bare Mo(110), reaction EtOH → C2H5O* + H* (by C-H scission; EtOH = ethanol), 1.12 nm² cell
functional: optB88-vdW//r²SCAN+rVV10
remark: not checked against measurements
energy change of reaction from isolated reactants to adsorbed products: -1.38 eV

surface reaction HCO_ads → CO_ads + H_ads on single-crystal Rh(111)
functional: RPBE//rev-vdW-DF2
remark: not checked against measurements
energy of reaction with all species adsorbed separately: -1.15 eV

amorphous Si₃N₄ with surface densities of 4.3 NH₂ and 4.3 NH per nm², reaction N-H* + Hf(NMe2)4 → N-Hf(NMe2)3* + HNMe2 (Hf(NMe2)4 = tetrakis(dimethylamido)hafnium) at a full inhibitor layer of trichloro(propyl)silane (bound by Si(nPr)Cl3 + H* → SiC3H7Cl2* + HCl; 2.6 per nm²), 1.16 nm² surface unit cell
functional: r²SCAN+rVV10
remark: not checked against measurements; its edge-sharing tetrahedra may be unusually reactive; one patch of a glass that a learned potential made; the separated products may be too high; the slab has a lower form
ΔE, separated reactants → separated products: 0.08 eV

hydrogenated amorphous silicon nitride (SiN:H) with 20% H (modelled as Si44N62H26), reaction Si-N + HF → Si-F + H-N of one molecule with one Si-N bond, lowest found in a search over such bonds
functional: rev-vdW-DF2 on r²SCAN+rVV10 geometries
remark: the same calculation in r2SCAN+rVV10 missed its lab check on reaction energies; the glass is a bond-switching model
ΔE_r with respect to the isolated gas molecule and the empty glass host (exothermic if < 0): -1.48 eV

bare (001) face of TiSi₂ in the C54 structure (Strukturbericht notation), reaction [C4H9S]* + Ru(tmm)(CO)3 → [C4H9S]Ru(tmm)(CO)2* + CO (Ru(tmm)(CO)3 = tricarbonyl(trimethylenemethane)ruthenium) at a full inhibitor layer of butanethiol (bound by BuSH → C4H9S* + H*; 5.1 per nm²), less one molecule per cell,, 1.57 nm² surface unit cell
functional: r²SCAN+rVV10
remark: not checked against measurements; other bonds change too; the slab has a lower form
energy change of reaction from isolated reactants to adsorbed products: 1.18 eV
ΔE, separated reactants → separated products: 1.01 eV

the reaction CH3CH* → CH3* + CH* on N/Ti-terminated TiN(100)
functional: optB88-vdW//rev-vdW-DF2
remark: not checked against measurements
energy of reaction with all species adsorbed separately: 0.56 eV

conversion of the ring species cyclo[C(CH₂CH₃)CH₂CH₂CH₂CH₂]* to cyclo[C(CH₂CH₃)CH₂CH₂CH₂CH]* with release of H* onto Ru(101̄1)
functional: r²SCAN+rVV10//rev-vdW-DF2
remark: not checked against measurements
energy of reaction with all species adsorbed separately: -0.86 eV

the reaction Ni(CH3CH(CH2)CH3)(tmeda)Cl* → Ni(tmeda)Cl* + CH3CH(CH2)CH3* on Al/Ni-terminated NiAl(110), tmeda: tetramethylethylenediamine
functional: r²SCAN+rVV10//rev-vdW-DF2
remark: this method puts whole depositions too far uphill
energy of reaction with all species adsorbed separately: -0.87 eV

otherwise Cl-covered Si(001)-2×1, reaction GeH2(g) → GeH2* (addition to dangling bonds; the Ge atom bridges the two sites) at the two atoms of one dimer (bare Ge and bare Ge), 2.36 nm² cell
functional: ωB97M-V//r²SCAN+rVV10
remark: not checked against measurements
reaction energy with the separated reactants as the zero of energy, to the product: -2.63 eV

SiH₂SiH₂* dissociation to 2 SiH₂* on the Si termination of NiSi₂(111)
functional: rev-vdW-DF2
remark: not checked against measurements
energy of reaction with all species adsorbed separately: 0.37 eV

a-SiO₂ with a surface OH coverage of 4.1 per nm², reaction O-H* + AlMe2(OiPr) → O-AlMe(OiPr)* + CH4 (AlMe2(OiPr) = isopropoxodimethylaluminium) at a full inhibitor layer of (dimethylamino)trimethylsilane (bound by SiMe3(NMe2) + H* → SiC3H9* + C2H7N; 2.8 per nm²), less one molecule per cell,, 1.45 nm² surface unit cell
functional: HSE06-D3(BJ)//r²SCAN+rVV10
remark: not checked against measurements; one patch of a glass that a learned potential made; the slab has a lower form
energy change of reaction from isolated reactants to adsorbed products: -2.10 eV

adsorbate-free AlN(101̄0), reaction Ga(CH3)3(g) → Ga(CH3)2* + CH3* (dissociative adsorption; Ga(CH3)2 goes to the N atom and CH3 to the Al atom) at two bonded surface atoms (bare Al and bare N), surface cell area 1.23 nm²
functional: rev-vdW-DF2//r²SCAN+rVV10
remark: not checked against measurements
reaction energy with the separated reactants as the zero of energy, to the product: -2.25 eV